Simulation summary

According to DFT (r2SCAN), brittle cleavage parallel to the (100) crystallographic plane of vanadium monocarbide in Fm-3m (interlayer spacing 2.07 Å at the cut, mixed V/C termination on both faces) has a density of broken bonds of 23.3 per nm² and a longitudinal elastic stiffness along the plane's normal of 663 GPa. At the DFT (r2SCAN) level, cleavage on the (110) plane of PbSe in Fm-3m (cut between atomic planes 2.18 Å apart, with Pb and Se outermost on both sides) shows a density of broken bonds of 14.8 per nm² and a longitudinal elastic stiffness along the plane's normal of 89 GPa.